According to r²SCAN ΔSCF, an O atom (neighbours Ga at 1.87 Å (which has 4 O), Zn at 1.96 Å (4 O), Zn at 2.02 Å (3 O), Zn at 2.26 Å (4 O); 2.62 Å from the defect) at an O vacancy (charge 0; the missing O was bonded to 1 Ga and 2 Zn; nearest metals Ga at 1.5 Å, Zn at 1.5 Å, Zn at 1.8 Å, Ga at 3.1 Å and Zn at 3.2 Å) in amorphous oxide of Ga and Zn in the atomic ratio 1:5 (remark: not checked against measurements; a learned potential made the glass) has a core-level O 1s binding-energy shift (relative to its element's mean in the defect-free film) of 0.12 eV.
According to PBEsol ΔSCF on r²SCAN+rVV10 geometries, an O atom (bonded to C; accepting an H bond from O; one of 5 alike) of intact adsorbed Mo(CO)6 on hydroxylated (-111) facet of m-HfO2 bearing 2.3 terminal and 2.3 bridging OH groups plus 2.3 adsorbed H2O per nm² (coverage 0.76 per nm²) (remark: not checked against measurements) has a core-level O 1s binding-energy shift (relative to O bonded to C in gaseous hexacarbonylmolybdenum) of -0.53 eV.
According to r²SCAN ΔSCF, an O atom (neighbours Ga at 1.85 Å (which has 4 O), Ga at 1.98 Å (5 O), In at 2.25 Å (5 O); 2.39 Å from the defect) at an O vacancy (charge +2; the missing O was bonded to 2 Ga and 1 Zn; nearest metals Zn at 2.1 Å, Ga at 2.4 Å, Zn at 2.9 Å, Ga at 2.9 Å and In at 3.1 Å) in amorphous InGaZnO4 (remark: not checked against measurements; a learned potential made the glass; without the cell's charged background, about 0.2 eV higher per unit of positive charge) has a core-level O 1s binding-energy shift (relative to its element's mean in the defect-free film) of 0.12 eV.
According to r²SCAN ΔSCF, an O atom (neighbours Ga at 1.84 Å (which has 4 O), Zn at 1.96 Å (4 O), Zn at 2.02 Å (4 O), Ga at 2.12 Å (4 O); 2.95 Å from the defect) at an O vacancy holding one H (charge +1; as H on metal; the missing O was bonded to 2 Ga and 1 Zn; nearest metals Zn at 1.9 Å, Ga at 2.0 Å, Ga at 2.4 Å, Zn at 3.2 Å and Ga at 3.3 Å) in amorphous oxide of Ga and Zn in the atomic ratio 1:2 (remark: not checked against measurements; a learned potential made the glass; without the cell's charged background, about 0.2 eV higher per unit of positive charge) has a core-level O 1s binding-energy shift (relative to its element's mean in the defect-free film) of 0.52 eV.
According to PBEsol ΔSCF on HSE06 geometries, an O atom (bonded to 2 Si at 1.63 to 1.64 Å with an angle of 150°; 0.0 Å from the defect's centre; 4.2 Å into the amorphous SiO2 from the interface) at an O dangling bond (backed by one Si) (charge 0; spin moment 1 μB; 4.2 Å into the amorphous SiO2 from the interface) in a stack of SiO2 on Si(111) (remark: atoms' shifts narrowly missed their lab check; one small model of the interface; the mean of any spin-split line; atoms move off their sites; the defect has rebonded away from its first site) has a core-level O 1s binding-energy shift (relative to the same atom without the defect) of -0.50 eV.
At the r²SCAN ΔSCF level, an O atom (bonded to 2 Zr at 1.99 to 2.15 Å and 1 Ti at 2.09 Å; 3.0 Å from the defect's centre; 1.9 Å into the orthorhombic Hf0.5Zr0.5O2 from the electrode's outer plane that the polarization points towards) at interstitial H (1.8 Å into the orthorhombic Hf0.5Zr0.5O2 from the electrode's outer plane that the polarization points towards) in a stack of TiN(111)–Hf0.5Zr0.5O2–TiN(111) sandwich structure with Hf0.5Zr0.5O2 in the orthorhombic phase (remark: atoms' shifts narrowly missed their lab check; one small model of the interface; the stack's own moments are left out; the shift's zero is unsure by a few tenths of an eV) shows a core-level O 1s binding-energy shift (relative to the mean line 3 to 5.5 Å from the metal in the orthorhombic Hf0.5Zr0.5O2 without the defect) of -0.99 eV.
According to HSE06 ΔSCF, an O atom (bonded to 1 Si at 1.60 Å and 1 Hf at 1.97 Å with an angle of 128°; 2.3 Å from the defect's centre; at the SiO2/HfO2 interface nearest the channel's upper face) at an O vacancy (charge 0; 0.1 Å into the amorphous SiO2 from the SiO2/HfO2 interface nearest the channel's upper face) in a stack of HfO2/SiO2/Si(001) (remark: atoms' shifts narrowly missed their lab check; one small model of the interface) has a core-level O 1s binding-energy shift (relative to the mean line inside the amorphous SiO2 on the channel's upper face without the defect) of -1.89 eV.
According to r²SCAN ΔSCF, an O atom (of a hydroxyl; neighbours Ga at 1.85 Å (which has 4 O), Zn at 1.97 Å (4 O); H at 0.996 Å; 1.0 Å from the defect) at interstitial H (charge -1; as a hydroxyl; nearest metals Ga at 2.3 Å, Zn at 2.5 Å, Ga at 2.5 Å, Ga at 2.8 Å and Zn at 3.0 Å) in amorphous In-Ga-Zn oxide (In:Ga:Zn = 1:1:2) (remark: a learned potential made the glass; metals trap two of the electrons, and in HSE06 such forms are almost never as stable as charge +1; includes a lasting rearrangement of the glass; without the cell's charged background, about 0.2 eV higher per unit of positive charge) has a core-level O 1s binding-energy shift (relative to its element's mean in the defect-free film) of 1.14 eV.
At the r²SCAN ΔSCF on r²SCAN+rVV10 geometries level, an O atom (in C7H12HfNO; bonded to H and Hf, and to Zr of the surface) of the adsorbed product of the step O-Hf(C5H5)(NMe2)2* + H2O → O-Hf(C5H5)(NMe2)(OH)* + HNMe2 (earlier: HfCp(NMe2)3 binds at O-H and loses NMe2 as HNMe2) on hydroxylated (001) face of monoclinic-phase ZrO2 bearing 7.5 bridging OH groups per square nanometer (coverage 0.93 per nm²) (remark: not checked against measurements; the product may have lower forms) shows a core-level O 1s binding-energy shift (relative to O bonded to 2 H in gaseous H2O) of -3.09 eV, an initial-state part of the O 1s shift (relative to O bonded to 2 H in gaseous H2O) of 0.28 eV and a final-state (screening) part of the O 1s shift (relative to O bonded to 2 H in gaseous H2O) of -3.37 eV.
At the HSE06 ΔSCF on r²SCAN+rVV10 geometries level, an O atom (bonded to Ru, and to Si of the surface; one of 2 alike) of intact adsorbed RuO4 on Si0.5Ge0.5(100) passivated with OH on the Si end and H on the Ge end of every dimer, switching sides from one dimer to the next in the row (coverage 0.82 per nm²) (remark: not checked against measurements; one random arrangement of the alloy; at best metastable, as a reacted form is lower; a bond of the surface opens; less sure, as electrons probably drifted into a level that the hole pulls down) shows a core-level O 1s binding-energy shift (relative to O bonded to Ru in gaseous RuO4) of -4.39 eV.
At the PBEsol ΔSCF on HSE06 geometries level, an O atom (bonded to 3 Al at 1.82 to 1.87 Å; 2.0 Å from the defect's centre; 1.3 Å into the amorphous Al2O3 from the interface) at an O vacancy (charge +2; 0.6 Å into the amorphous In3GaZn2O8 from the interface) in a stack of amorphous Al2O3 on an amorphous In3GaZn2O8 substrate (remark: atoms' shifts narrowly missed their lab check; one small model of the interface; includes a wider rearrangement of the stack; atoms move off their sites) shows a core-level O 1s binding-energy shift (relative to the same atom without the defect) of 2.29 eV, an initial-state part of the O 1s shift (relative to the same atom without the defect) of 2.28 eV and a final-state (screening) part of the O 1s shift (relative to the same atom without the defect) of 0.01 eV.
At the PBEsol ΔSCF on r²SCAN+rVV10 geometries level, an O atom (in O2S; bonded to S, and to Si of the surface) of reacted SO2 (turned into CH3O2S (with CH3 from the slab, on Si)) on low-cristobalite SiO2 (101) facet carrying trimethylsilyloxy groups at 2.4/nm² and OH at 2.4/nm² (coverage 0.61 per nm²) (remark: not checked against measurements; one of several forms of this termination; other products may be lower) shows a core-level O 1s binding-energy shift (relative to O bonded to S in gaseous SO2) of -2.92 eV.
At the r²SCAN ΔSCF level, a complex of aluminum substituting for magnesium and gallium substituting for magnesium (Al_Mg–Ga_Mg) in rock-salt MgO (charge 0, atom: O with 1 Al at 1.93 Å, 4 Mg at 1.97 to 2.34 Å and 1 Ga at 2.34 Å, 1.9 Å from the defect) (remark: such values missed their lab check) shows a core-level O 1s binding-energy shift (relative to the perfect crystal) of -0.47 eV, an initial-state part of the O 1s shift (relative to the perfect crystal) of -0.01 eV and a final-state (screening) part of the O 1s shift (relative to the perfect crystal) of -0.46 eV.
At the PBEsol ΔSCF on HSE06 geometries level, an O atom (bonded to 1 H at 1.00 Å, 1 Al at 1.74 Å and 1 In at 2.13 Å; bonded to the added H; 2.1 Å into the amorphous InGa3Zn2O8 from the interface) at N on O's site with added H (charge +6; 1.6 Å into the amorphous InGa3Zn2O8 from the interface) in a stack of amorphous Al2O3 on an amorphous InGa3Zn2O8 substrate (remark: atoms' shifts narrowly missed their lab check; one small model of the interface; includes a wider rearrangement of the stack; an unsure alignment) shows a core-level O 1s binding-energy shift (relative to the same atom without the defect) of 2.27 eV, an initial-state part of the O 1s shift (relative to the same atom without the defect) of 1.65 eV and a final-state (screening) part of the O 1s shift (relative to the same atom without the defect) of 0.62 eV.
At the r²SCAN ΔSCF on r²SCAN+rVV10 geometries level, a surface O atom (bonded to H and 2 La, and to Hf of the adsorbate; donating an H bond to O; 0.1 Å above the adsorbate-free surface's top heavy atom) beside the adsorbed product of the step O-H* + Hf(NEtMe)4 → O-Hf(NEtMe)3* + HNEtMe on hydroxylated hexagonal La2O3(0001), with 10.0 OH per nm² (coverage 0.83 per nm²) (remark: its lab check passed, but had no case like this; one of several forms of this termination; the surface is metastable, as it has a lower form; the substrate's O line converged slowly; the product may have lower forms; a little less sure, as it converged slowly) shows a core-level O 1s binding-energy shift (relative to the substrate's own line) of 2.64 eV and a final-state (screening) part of the O 1s shift (relative to the substrate's own line) of 1.22 eV.
According to HSE06 ΔSCF on HSE06+D3(BJ) geometries, an O atom (bonded to 2 Hf at 1.93 to 1.96 Å with an angle of 139°; 3.7 Å from the defect's centre; 6.6 Å into the amorphous HfO2 from the other interface) at an O vacancy (charge 0; 6.2 Å into the amorphous HfO2 from the interface) in a stack of a-HfO2 on monolayer WS2 (remark: atoms' shifts narrowly missed their lab check; one small model of the interface) has a core-level O 1s binding-energy shift (relative to the mean line inside the amorphous HfO2 without the defect) of -0.64 eV.